First-principles data

dissociative electron capture by gaseous Mo(O)H2 to give Mo(O)H⁻ and atomic hydrogen / B2GP-PLYP-D3(BJ)//ωB97X-D3(BJ) (remark: not checked against measurements; a ground state's spin is unsure) / 0 K thermochemical threshold energy: 1.84 eV
reaction ZrFCl(g) + e⁻ → ZrCl(g) + F⁻(g) / r2SCAN-D4//ωB97X-D3(BJ) (remark: not checked against measurements; a ground state's spin is unsure) / 0 K thermochemical threshold energy: 3.47 eV
the gas-phase dissociative electron attachment e⁻ + CF3CO → CF3C⁻ + O, parent molecule: trifluoroacetyl radical / r2SCAN-D4//ωB97X-D3(BJ) (remark: not checked against measurements) / 0 K thermochemical threshold energy: 5.47 eV
the gas-phase ion-pair formation e⁻ + Al(NMe2)2 → Al(NMe2)⁺ + NMe2⁻ + e⁻ / CCSD(T)//ωB97X-D3(BJ) (remark: not checked against measurements) / 0 K thermochemical threshold energy: 9.41 eV
gas-phase dissociative electron attachment e⁻ + Ir(iPr-amd) → Ir⁻ + iPr-amd, iPr-amd: N,N'-diisopropylacetamidinato / PBE0-D3(BJ)//ωB97X-D3(BJ) (remark: not checked against measurements) / 0 K thermochemical threshold energy: 1.67 eV
gas-phase dissociative ionization e⁻ + HCOOMe → CH2OCHO⁺ + H + 2 e⁻, parent molecule: methyl formate / CCSD(T)//ωB97X-D3(BJ) / 0 K thermochemical threshold energy: 11.98 eV
gas-phase dissociative electron attachment e⁻ + Rh(allyl)2 → Rh(allyl) + allyl⁻ / r2SCAN-D4//ωB97X-D3(BJ) (remark: not checked against measurements) / 0 K thermochemical threshold energy: 2.30 eV
gas-phase electron-impact dissociative ionization SiHFBrI + e⁻ → I⁺ + SiHFBr + 2e⁻ / PBE0-D3(BJ)//ωB97X-D3(BJ) (remark: not checked against measurements) / 0 K thermochemical threshold energy: 13.54 eV
gas-phase ion-pair formation e⁻ + MnCp(NH2) → Mn(NH2)⁺ + Cp⁻ + e⁻ / ωB97M-V//ωB97X-D3(BJ) (remark: not checked against measurements) / 0 K thermochemical threshold energy: 8.65 eV
gas-phase dissociative electron attachment e⁻ + dmbd → CH3C(CH2)C(CH2)2 + H⁻, parent molecule: 2,3-dimethyl-1,3-butadiene / B2GP-PLYP-D3(BJ)//ωB97X-D3(BJ) (remark: not checked against measurements) / 0 K thermochemical threshold energy: 3.29 eV
SeOF2⁺ formation from gas-phase SeOF3 (e⁻ + SeOF3 → SeOF2⁺ + F + 2e⁻) / CCSD(T)//ωB97X-D3(BJ) (remark: not checked against measurements) / 0 K thermochemical threshold energy: 12.71 eV
gas-phase electron-impact dissociative ionization TiH3 + e⁻ → H⁺ + TiH2 + 2e⁻ / B2GP-PLYP-D3(BJ)//ωB97X-D3(BJ) (remark: not checked against measurements) / 0 K thermochemical threshold energy: 16.04 eV
the gas-phase dissociative ionization e⁻ + Zr(OMe)4(CO) → Zr(OMe)4⁺ + CO + 2 e⁻ / r2SCAN-D4//ωB97X-D3(BJ) (remark: not checked against measurements) / 0 K thermochemical threshold energy: 8.77 eV
gas-phase electron-impact dissociative ionization CClBrI2 + e⁻ → I⁺ + CClBrI + 2e⁻ / PBE0-D3(BJ)//ωB97X-D3(BJ) / 0 K thermochemical threshold energy: 11.89 eV
gas-phase electron-impact dissociative ionization GeOI2 + e⁻ → I⁺ + GeOI + 2e⁻ / r2SCAN-D4//ωB97X-D3(BJ) (remark: not checked against measurements) / 0 K thermochemical threshold energy: 12.41 eV
gas-phase ion-pair formation e⁻ + Si(OH)(OEt)3 → Si(OH)(OEt)2⁺ + OEt⁻ + e⁻ / PBE0-D3(BJ)//ωB97X-D3(BJ) (remark: not checked against measurements) / 0 K thermochemical threshold energy: 9.67 eV
the gas-phase ion-pair formation e⁻ + SeBr(NH2) → SeBr⁺ + NH2⁻ + e⁻ / r2SCAN-D4//ωB97X-D3(BJ) (remark: not checked against measurements) / 0 K thermochemical threshold energy: 10.90 eV
gas-phase ion-pair formation e⁻ + MgH(OEt) → MgH⁺ + OEt⁻ + e⁻ / r2SCAN-D4//ωB97X-D3(BJ) (remark: not checked against measurements) / 0 K thermochemical threshold energy: 9.45 eV
reaction FeCl(CO)2(g) + e⁻ → Fe(CO)2(g) + Cl⁻(g) / ωB97M-V//ωB97X-D3(BJ) (remark: not checked against measurements; the double hybrid and the other functionals disagree; a ground state's spin is unsure) / 0 K thermochemical threshold energy: 0.70 eV
electron-induced cleavage of a free IrCl2(OH) molecule into neutral IrCl2, the OH⁺ fragment ion and 2 outgoing electrons / ωB97M-V//ωB97X-D3(BJ) (remark: not checked against measurements; a ground state's spin is unsure) / 0 K thermochemical threshold energy: 15.45 eV
the gas-phase dissociative ionization e⁻ + SiCl3(NSi2H6) → SiCl3 + NSi2H6⁺ (rearranged) + 2 e⁻ / PBE0-D3(BJ)//ωB97X-D3(BJ) (remark: not checked against measurements) / 0 K thermochemical threshold energy: 10.61 eV
gas-phase dissociative ionization e⁻ + Rh(NMe2) → Rh + NMe2⁺ + 2 e⁻ / ωB97M-V//ωB97X-D3(BJ) (remark: not checked against measurements; a ground state's spin is unsure; an atom's spin-orbit lowering may be too small; the ion is taken intact, though it has a lower isomer) / 0 K thermochemical threshold energy: 11.13 eV
the gas-phase dissociative ionization e⁻ + Ru(PF3)2 → Ru(PF3) + PF3⁺ + 2 e⁻ / ωB97M-V//ωB97X-D3(BJ) (remark: not checked against measurements; a ground state's spin is unsure) / 0 K thermochemical threshold energy: 12.92 eV
gas-phase dissociative ionization e⁻ + InMe(NH3) → In(NH3)⁺ + CH3 + 2 e⁻ / PBE0-D3(BJ)//ωB97X-D3(BJ) (remark: not checked against measurements) / 0 K thermochemical threshold energy: 7.14 eV
electron-induced heterolytic cleavage OsO3F2 → OsO2F2⁺ + O⁻ in the gas phase / ωB97M-V//ωB97X-D3(BJ) (remark: not checked against measurements) / 0 K thermochemical threshold energy: 12.18 eV
gas-phase dissociative electron attachment e⁻ + BMe2(OEt) → BMe2 + OEt⁻ / CCSD(T)//ωB97X-D3(BJ) (remark: not checked against measurements) / 0 K thermochemical threshold energy: 4.24 eV
gas-phase ion-pair formation e⁻ + MoCl3(NEt2) → MoCl3⁻ + NEt2⁺ (rearranged) + e⁻ / r2SCAN-D4//ωB97X-D3(BJ) (remark: not checked against measurements) / 0 K thermochemical threshold energy: 5.84 eV
gas-phase ion-pair formation e⁻ + Ta(NMe2) → Ta⁺ + NMe2⁻ + e⁻ / B2GP-PLYP-D3(BJ)//ωB97X-D3(BJ) (remark: not checked against measurements; spin-contaminated; an atom's spin-orbit lowering may be too small) / 0 K thermochemical threshold energy: 10.77 eV
gas-phase dissociative electron attachment e⁻ + B(OiPr)3 → B(OiPr)2 + OiPr⁻ / PBE0-D3(BJ)//ωB97X-D3(BJ) (remark: not checked against measurements) / 0 K thermochemical threshold energy: 3.95 eV
the gas-phase dissociative electron attachment e⁻ + TeH(OSiMe3) → TeH⁻ + OSiMe3 / B2GP-PLYP-D3(BJ)//ωB97X-D3(BJ) (remark: not checked against measurements) / 0 K thermochemical threshold energy: 0.76 eV
the gas-phase dissociative electron attachment e⁻ + FCN → CN + F⁻, parent molecule: cyanogen fluoride / r2SCAN-D4//ωB97X-D3(BJ) (remark: not checked against measurements) / 0 K thermochemical threshold energy: 2.01 eV
gas-phase dissociative ionization e⁻ + InMe(AsH3) → In(AsH3) + CH3⁺ + 2 e⁻ / PBE0-D3(BJ)//ωB97X-D3(BJ) (remark: not checked against measurements) / 0 K thermochemical threshold energy: 12.17 eV